Simulation summary

According to r2SCAN+rVV10, monolayer NbOCl2 (NbOI2 type) (with -4% biaxial strain applied, after relaxing an initially polar structure) (remark: not checked against measurements; it has no polar well) has a lattice constant along the metal-oxygen chain axis of 3.711 Å, a lattice constant along the halogen-bridged axis of 6.413 Å, a thickness between its outer atomic planes of 3.95 Å, a metal dimerization (long minus short metal-metal distance across the halogen bridges) of 0.698 Å, a 2D stress along the metal-oxygen chain axis (positive if tensile) of -7.07 N/m and a 2D stress along the halogen-bridged axis (positive if tensile) of -3.28 N/m.

At the PBEsol level, an NbOI2-type monolayer of NbOBr2 (at +1% biaxial strain, relaxed from a polar start) (remark: not checked against measurements) shows a lattice constant along the metal-oxygen chain axis of 3.902 Å, a lattice constant along the halogen-bridged axis of 7.035 Å, a thickness between its outer atomic planes of 4.15 Å, a metal dimerization (long minus short metal-metal distance across the halogen bridges) of 0.993 Å, an in-plane 2D polarization of 156 pC/m and an effective charge of a metal atom over its polar displacement of 9.8 e.